Calculated properties

clean InP(110), reaction GaCH3(g) → GaCH3* (adsorption of a growth species), 1.47 nm² cell by RPBE//r2SCAN+rVV10 (remark: not checked against measurements) → reaction energy for adsorption (negative if exothermic) -1.16 eV
La$_2$Si$_2$O$_7$ glass, reaction Si-O + H2O → Si-OH + H-O of one molecule with one Si-O bond, at one 1.59 Å bond of the attacked SiO4 unit, selected for low transition-state energy, the leaving O bound to 1 Si and 2 La at 105° and 141° from the bond by transition-state theory on r2SCAN+rVV10 (remark: not checked against measurements; a learned potential made the glass; other bonds change too; includes the molecule's move from another atom, where it may react more easily; rough, as the saddle's unstable mode wasn't resolved; the attacked bond doesn't fully break; a higher saddle may lie on the way; no tunnelling or back reaction) → log₁₀(k$_0$/s⁻¹) at 25 °C, with the zero-point term absorbed into the prefactor k$_0$ 12.1, log₁₀(k$_0$/s⁻¹) at 400 °C, with the zero-point term absorbed into the prefactor k$_0$ 12.7, log₁₀(k$_0$/s⁻¹) at 900 °C, with the zero-point term absorbed into the prefactor k$_0$ 12.9